DFT results

Compound, Case, Functional, Remark, Result
"Si0.5Ge0.5(100)-(2×1), with one Cl on each dimer atom", "etch step (*Ge)2GeCl2 + HCl(g) → (*Ge)GeCl3 + *GeH (HCl breaking the Ge-Ge back bond; once the site has reacted with 1 Cl2), at a site where one Ge atom starts bonded to Cl at 2.14, Cl at 2.25, Ge at 2.43, Ge at 2.53 Å, 1.22 nm² cell", transition-state theory on r2SCAN+rVV10, this method missed its lab check on barriers; includes the strain of a crowded layer; one random arrangement of the alloy, log10 of the reaction rate per free site (s⁻¹) from the gas at 1 Torr and 25 °C -13.1; log10 of the reaction rate per free site (s⁻¹) from the gas at 1 Torr and 250 °C -6.0; log10 of the reaction rate per free site (s⁻¹) from the gas at 1 Torr and 600 °C -2.1; log10 of the kinetic constant in s⁻¹ for the adsorbed molecule passing over the barrier at 25 °C -8.3; log10 of the kinetic constant in s⁻¹ for the adsorbed molecule passing over the barrier at 250 °C 0.5; log10 of the kinetic constant in s⁻¹ for the adsorbed molecule passing over the barrier at 600 °C 5.2
H-terminated Ge(001)-(2×1) except at the reaction site, "reaction Si2H6(g) → Si2H5* + H* (dissociative adsorption) at the two atoms of one dimer (bare Ge and bare Ge), A = 2.56 nm² per surface cell", transition-state theory on rev-vdW-DF2//r2SCAN+rVV10, r2SCAN+rVV10 missed its lab check on barriers, "log10 of the reaction rate per free site in s⁻¹ from the gas at 1 Torr and 300 °C -0.1; log10 of the reaction rate per free site in s⁻¹ from the gas at 1 Torr and 400 °C 0.2; log10 of the reaction rate per free site in s⁻¹ from the gas at 1 Torr and 500 °C 0.4; log10[k(300 °C)/s⁻¹], starting from the adsorbed state 7.0; log10[k(400 °C)/s⁻¹], starting from the adsorbed state 7.7; log10[k(500 °C)/s⁻¹], starting from the adsorbed state 8.3"